Au$_{2}$CsHg$_{2}$Rb (space group P$\bar{3}$m1)
functional: r²SCAN
mean Cs Bader volume: 37.9 Å3
mean Rb Bader volume: 27.0 Å3
mean Au Bader volume: 36.2 Å3
mean Hg Bader volume: 33.4 Å3

BiNd$_{2}$O$_{2}$ (space group I4/mmm)
functional: r²SCAN
mean Nd Bader volume: 19.0 Å3
mean Bi Bader volume: 46.8 Å3
mean O Bader volume: 13.7 Å3

La3P (space group Pnma)
functional: r2SCAN+rVV10
mean La Bader volume: 29.5 Å3
mean P Bader volume: 28.7 Å3

Rb3NaCu2P2 (space group Pm)
functional: r2SCAN+rVV10
mean Rb Bader volume: 27.6 Å3
mean Na Bader volume: 12.0 Å3
mean Cu Bader volume: 21.6 Å3
mean P Bader volume: 37.8 Å3

AcFTe (space group P$\bar{6}$m2)
functional: r2SCAN+rVV10
mean Ac Bader volume: 23.6 Å3
mean Te Bader volume: 42.0 Å3
mean F Bader volume: 13.3 Å3

GeMnNi$_{6}$ (space group P4/mmm)
functional: r²SCAN
mean Mn Bader volume: 10.0 Å3
mean Ni Bader volume: 11.1 Å3
mean Ge Bader volume: 12.5 Å3

SbSe$_{3}$Sn (space group P2$_{1}$/m)
functional: r2SCAN+rVV10
mean Sn Bader volume: 20.2 Å3
mean Sb Bader volume: 22.1 Å3
mean Se Bader volume: 30.4 Å3

F$_{9}$O$_{3}$V$_{4}$ (space group P1)
functional: r2SCAN+U
mean V Bader volume: 7.1 Å3
mean O Bader volume: 14.7 Å3
mean F Bader volume: 13.9 Å3

B2 PtSc (space group Pm$\bar{3}$m)
functional: r²SCAN
mean Sc Bader volume: 10.1 Å3
mean Pt Bader volume: 25.4 Å3

AlGa$_{3}$Y$_{2}$ (space group Cm)
functional: r²SCAN
mean Y Bader volume: 16.8 Å3
mean Ga Bader volume: 23.9 Å3
mean Al Bader volume: 16.5 Å3

MoRu$_{4}$Zr$_{5}$ (space group P4/mmm)
functional: r²SCAN
mean Zr Bader volume: 13.4 Å3
mean Mo Bader volume: 21.6 Å3
mean Ru Bader volume: 21.8 Å3

Ba$_{3}$P$_{2}$Se$_{8}$ (space group P$\bar{3}$m1)
functional: r2SCAN+rVV10
mean Ba Bader volume: 27.8 Å3
mean P Bader volume: 14.1 Å3
mean Se Bader volume: 33.1 Å3